When Ni at the coincidence interface of Rh(111) with TiN(001) (one solute atom per 1.00 nm², matched at 16:11 surface cells, rotated by 4.3°, TiN strained by 2.4% and -0.8%) is calculated with RPBE (remark: the same calculation in r2SCAN missed its lab check; an idealized interface, with no sites tried inside the TiN), the effect of solute on work of separation, per solute atom, Rice-Wang (positive = cohesion-enhancing, negative = embrittling), TiN-side fracture surface carrying the solute is 1.85 eV.
When Hf at the Σ13 (320)[001] STGB in fcc Cu (area per solute atom of 0.69 nm²) is calculated with RPBE (remark: only its sign in r2SCAN was checked against measurements), the Rice-Wang change in work of separation per solute atom, solute left in its as-cleaved position (negative if embrittling) is 1.23 eV.
When Mn-doped Σ13 (510)[001] symmetric tilt grain boundary in bcc Mo (area per solute atom of 0.76 nm²) is calculated with PBEsol (remark: only its sign in r2SCAN was checked against measurements), the Rice-Wang change in work of separation per solute atom, solute left in its as-cleaved position (negative if embrittling) is -0.03 eV.
We ran r²SCAN on the Mn_Al substitutional defect at the coincidence interface between RhAl(110) and O-terminated SiO₂(0001) (α-quartz) (one solute per 1.25 nm² of interface, lattice-matched at 10:6 surface cells with a 0° twist, mismatch strain of 0.9% and -1.1% taken up by SiO₂) (remark: this method missed its lab check; an idealized interface, with no sites tried inside the SiO2; the partner has distorted; the conductor would break within itself first; the fracture surfaces are metastable; the bare oxygen-rich face may have a lower form) and found that its effect of solute on work of separation, per solute atom, Rice-Wang (positive = cohesion-enhancing, negative = embrittling), RhAl-side fracture surface carrying the solute is -0.87 eV and its solute effect on work of separation, ΔW_sep per unit area, solute on the RhAl cleavage surface is -0.11 J/m^2.
When an atom of arsenic in place of silicon at the coincidence boundary between Si-terminated (111) NiSi₂ and Ta-terminated (0001) TaN of the WC structure type (one solute per 0.88 nm² of interface, lattice-matched at 7:12 surface cells with a 10.9° twist, mismatch strain of -1% and -1% taken up by TaN) is calculated with PBEsol (remark: the same calculation in r2SCAN missed its lab check; an idealized interface, with no sites tried inside the TaN; the conductor would break within itself first), the effect of solute on work of separation, per solute atom, Rice-Wang (positive = cohesion-enhancing, negative = embrittling), NiSi₂-side fracture surface carrying the solute is -0.65 eV.
When TaN (WC prototype), (112̄1) twin boundary, Cu interstitial (area per solute atom of 0.66 nm²) is calculated with RPBE (remark: not checked against measurements), the Rice-Wang strengthening energy per solute atom (positive = strengthening, negative = embrittling), solute in its most stable site on either fracture surface is -3.78 eV.
We ran r²SCAN on Zr-segregated Mo(110)/Ru(0001) coincidence interface (one solute atom per 1.05 nm², with Ru strained 3% and 0.9% to fit a 15:16 surface-cell match at 24.7° rotation) (remark: this method missed its lab check; an idealized interface, with no sites tried inside the Ru) and found that its Δ(2γ_int) per solute atom in the Rice-Wang model, solute on the Mo fracture surface (negative = embrittling) is -0.58 eV and its change in work of separation per unit area (solute on the Mo fracture surface) is -0.09 J/m^2.
We ran r²SCAN on Re at the Cu/TaN coincidence phase boundary, (111) plane of Cu against the N-terminated (0001) plane of WC-type TaN (one solute per 0.66 nm² of interface, lattice-matched at 4:3 surface cells with a 30° twist, mismatch strain of -0.6% and -0.6% taken up by TaN) (remark: this method missed its lab check; an idealized interface, with no sites tried inside the TaN; the fracture surfaces are metastable) and found that its effect of solute on work of separation, per solute atom, Rice-Wang (positive = cohesion-enhancing, negative = embrittling), TaN-side fracture surface carrying the solute is -0.47 eV and its solute effect on work of separation, ΔW_sep per unit area, solute on the TaN cleavage surface is -0.11 J/m^2.
We ran PBEsol on Pt at the coincidence interface of Ru(0001) with β-Si₃N₄(0001) (one solute per 1.58 nm² of interface, lattice-matched at 25:3 surface cells with a 30° twist, mismatch strain of 2.6% and 2.6% taken up by Si₃N₄) (remark: the same calculation in r2SCAN missed its lab check; an idealized interface, with no sites tried inside the Si3N4; the fracture surfaces are metastable; includes a transfer of charge that parted faces wouldn't have) and found that its effect of solute on work of separation, per solute atom, Rice-Wang (positive = cohesion-enhancing, negative = embrittling), Si₃N₄-side fracture surface carrying the solute is 1.31 eV.
When NiSi (MnP prototype), (110) twin boundary, O interstitial (area per solute atom of 0.68 nm²) is calculated with RPBE (remark: not checked against measurements; may depend strongly on the coverage; the fracture surfaces are metastable), the Rice-Wang strengthening energy per solute atom (positive = strengthening, negative = embrittling), solute in its most stable site on either fracture surface is -3.22 eV.
We ran r²SCAN on Pt segregated at the Σ5 (210)[001] symmetric tilt grain boundary in fcc Ir (area per solute atom of 0.83 nm²) (remark: only its sign was checked against measurements; the fracture surfaces are metastable) and found that its Rice-Wang strengthening energy per solute atom (positive = strengthening, negative = embrittling), solute in its most stable site on either fracture surface is -0.50 eV and its work of separation with solute minus that without, per area (solute at the most stable site of either fracture surface) is -0.10 J/m^2.
We ran PBEsol on Si substituting for Ru at the coincidence interface of RuAl(110) with Ta-terminated WC-type TaN(0001) (one solute per 1.51 nm² of interface, lattice-matched at 6:10 surface cells with a 24.7° twist, mismatch strain of 1.6% and -0.5% taken up by TaN) (remark: the same calculation in r2SCAN missed its lab check; an idealized interface, with no sites tried inside the TaN; a lower, rearranged form isn't counted; the conductor would break within itself first) and found that its effect of solute on work of separation, per solute atom, Rice-Wang (positive = cohesion-enhancing, negative = embrittling), TaN-side fracture surface carrying the solute is -0.40 eV.